DFT results

amorphous ternary oxide containing gallium and zinc in a mole ratio of 5 to 1, Ga atom (neighbours O at 1.82, 1.86 and 1.93 Å; nearest metal Ga at 3.13 Å; 1.81 Å from the defect) with the most spin in its sphere at an O vacancy (charge +1; the missing O was bonded to 3 Ga; nearest metals Ga at 1.8 Å, Ga at 2.0 Å, Ga at 2.3 Å, Ga at 3.2 Å and Ga at 3.7 Å) / LAK on r2SCAN geometries (remark: not checked against measurements; a learned potential made the glass; the isotropic part lacks core polarization; this form is never the stable one in HSE06) / isotropic ⁶⁹Ga hyperfine interaction A_iso 2425 MHz / principal hyperfine parameter A_ii(⁶⁹Ga), smallest by absolute value 2350 MHz / ⁶⁹Ga hyperfine principal value (intermediate in magnitude) 2351 MHz / ⁶⁹Ga hyperfine principal value (largest in magnitude) 2575 MHz
cleavage of Ir(CO)3* into Ir(CO)2* and CO* on IrSi(011) terminated by Si (axis convention b < a < c) / RPBE//rev-vdW-DF2 / activation barrier relative to the adsorbed reactant 0.50 eV
Li3Pb (space group Fm-3m, No. 225), crystal structure from r2SCAN / HSE06 / areal ballistic conductance for transport normal to the (001) plane 0.578 ×10¹⁵ S/m² / areal ballistic conductance for transport normal to the (110) plane 0.586 ×10¹⁵ S/m² / areal ballistic conductance for transport normal to the (111) plane 0.592 ×10¹⁵ S/m²
rearranged hydroxylated (OH-terminated) hexagonal La2O3(0001) surface at an adsorbed HF coverage of 3.3 nm⁻², removal of one surface atom as LaF3(g), 1.20 nm² slab cell / HSE06//r2SCAN+rVV10 (remark: not checked against measurements; a rebuilt layer, which a real surface needn't reach; an upper bound) / ΔE_removal at the most favorable site found, with any ligands drawn from the surface 5.15 eV
a-SiO2 slab with 4.1 surface OH per nm², reaction O-H* + Hf(MeCp)2Me(OMe) → O-Hf(MeCp)2Me* + MeOH (Hf(MeCp)2Me(OMe) = methoxo(methyl)bis(methylcyclopentadienyl)hafnium) at a full inhibitor layer of trimethoxy(propyl)silane (bound by Si(nPr)(OMe)3 + H* → SiC5H13O2* + CH4O; 2.8 per nm²), less one molecule per cell,, in-plane cell area 1.45 nm² / r2SCAN+rVV10 (remark: one patch of a glass that a learned potential made; the slab has a lower form) / reacting H-O distance at the transition state (shorter of two) 1.14 angstrom / longer reacting H-O distance at the transition state 1.27 angstrom / reacting Hf-O distance at the transition state (shorter of two) 2.12 angstrom / longer reacting Hf-O distance at the transition state 2.61 angstrom
bond scission in adsorbed CHC yielding C2* + H* on the Ni/Si termination of NiSi(010) (Miller indices for b < a < c) / r2SCAN+rVV10//rev-vdW-DF2 (remark: the same calculation in rev-vdW-DF2 missed its lab check; the surface itself rearranges) / activation barrier relative to the adsorbed reactant 0.98 eV
SiCl2 adsorbed on Ir(111), with a quarter layer of O in fcc hollows (2×2), coverage 0.98 per nm², intact / r2SCAN+rVV10 (remark: a bond of the surface opens) / q_ads (Bader, net) 1.39 e / Δφ upon adsorption 0.12 eV
SiCl3(ads) → SiCl2(ads) + Cl(ads) on Si-terminated NbSi2(10-12) / rev-vdW-DF2 (remark: not checked against measurements) / ΔE_rxn (species adsorbed separately) -0.39 eV